First-principles data

IrAgPtNiAl4 [Pmmm] by hybrid DFT (HSE06) -> calculated band gap 0.00 eV
Cr2O3 [Immm], up-up-down spin configuration by DFT (LDA) -> net moment 0.40 μB per atom
Ti3Nb2VGeSi2 [Amm2] by DFT (r2SCAN) -> density 6.002 g/cm³, mean distance to the nearest neighbour 2.566 Å, lattice constant a 3.495 Å, lattice constant b 11.81 Å, lattice constant c 6.826 Å, mean distance from the V site to its 11 nearest neighbours 2.842 Å
ZnSnO3 [R32] by DFT (PBEsol) -> hole mass (harmonic mean over directions) 1.606 m_e, shear modulus (Hill average) 56.13 GPa, Young's modulus (Hill average) 151.8 GPa, elastic constant C11 273.4 GPa, elastic constant C12 153.8 GPa
Pb4Bi2O [I4/mmm] by vdW-DF -> density of states within about 0.2 eV of the Fermi level 0.221 states/eV per atom
Pb2GeO4 [I4/mmm], same cell size and shape as Ca2GeO4 by MS0 -> calculated smallest direct gap 2.518 eV
Ag5Ge [R32] by DFT (PBEsol) -> lowest optical phonon at the zone centre (negative if imaginary) 58.06 cm⁻¹
RbZn4P3 [R-3m] by MACE-MPA-0 (machine-learned potential) -> shear modulus (Hill average) 22.37 GPa, Young's modulus (Hill average) 57.64 GPa, elastic constant C11 93.41 GPa, elastic constant C12 39.65 GPa, elastic constant C13 24.11 GPa, elastic constant C33 60.95 GPa
InGaO3 [Cmc21], (010)-plane biaxial strain: -1% by r²SCAN+D3(BJ) -> calculated band gap 2.27 eV [lab value: unstrained InGaO3 (β-Ga2O3 type, C2/m): band gap = 3.3 eV (approximate)]
CuPbF6 [P-3] by DFT (r2SCAN) -> density of states within about 0.4 eV of the Fermi level 0.215 states/eV per atom, spin polarisation near the Fermi level -10.87 %, largest spin moment on one atom 0.954 μB
Ba4RuAu [C2/m] by hybrid DFT (HSE06) -> density of states within about 0.2 eV of the Fermi level 0.611 states/eV per atom
cubic quadruple perovskite SrMn7O12, (001)-plane biaxial strain: -3% by DFT (PBEsol) -> spin polarisation near the Fermi level -18.73 %, largest spin moment on one atom 3.748 μB, energy relative to the unstrained cell 19.83 meV/atom, mean in-plane stress, positive in tension -10.30 GPa
alamosite (PbSiO3) by DD-RSH-CAM -> calculated band gap 5.22 eV
Ba2SnTe3 [P-3m1] by hybrid DFT (HSE06) -> elastic constant C33 49.49 GPa, elastic constant C44 28.97 GPa, Poisson's ratio (Hill average) 0.253, longitudinal speed of sound in a polycrystal 3.262 km/s, transverse speed of sound in a polycrystal 1.877 km/s, elastic Debye temperature 181.8 K
CeNi2P2 [I4/mmm], (100)-plane biaxial strain: -1.6% by DFT (PBEsol) -> energy relative to the unstrained cell 7.051 meV/atom, mean in-plane stress, positive in tension -5.190 GPa
InGa2P2Sb [Imm2], (010)-plane biaxial strain: +0.5% by DFT (r2SCAN) -> lattice constant a 4.099 Å, lattice constant b 12.38 Å, lattice constant c 5.847 Å, density 4.904 g/cm³, mean distance to the nearest neighbour 2.448 Å, shortest distance from Sb to its first shell of neighbours 2.640 Å